Calculated properties

formula & space group & method & result & lab value \\
\hline
Ta$_2$NiAl$_3$ & P6$_3$/mmc, hexagonal & SevenNet-l3i5 (machine-learned potential) & G$_{VRH}$ 76.83 GPa; isotropic Young's modulus in the Voigt–Reuss–Hill (VRH) scheme 197.9 GPa; second-order elastic constant C$_{11}$ 248.8 GPa; second-order elastic constant C$_{12}$ 98.06 GPa; second-order elastic constant C$_{13}$ 98.11 GPa; second-order elastic constant C$_{33}$ 319.4 GPa & - \\
CuAlS2 & P-4m2 & HSE06 & computed lowest direct bandgap 2.804 eV & CuAlS2 (chalcopyrite, I-42d): band gap = 3.49 eV \\